{"formula": "orthorhombic EuNiAs2", "sg": "No. 63", "xc": "r2SCAN", "average Bader charge of Eu [e]": 1.40, "average Bader charge of Ni [e]": -0.08, "average Bader charge of As [e]": -0.66}
{"formula": "hexagonal Cs3Sc2Br9", "sg": "No. 194", "xc": "r2SCAN+rVV10", "average Bader charge of Cs [e]": 0.86, "average Bader charge of Sc [e]": 1.90, "average Bader charge of Br [e]": -0.71}
{"formula": "monoclinic NiZn", "sg": "No. 12", "xc": "r2SCAN", "average Bader charge of Ni [e]": -0.22, "average Bader charge of Zn [e]": 0.22}
{"formula": "orthorhombic CaFeTa2N4", "sg": "No. 63", "xc": "r2SCAN", "average Bader charge of Ca [e]": 1.47, "average Bader charge of Fe [e]": 0.77, "average Bader charge of Ta [e]": 2.28, "average Bader charge of N [e]": -1.70}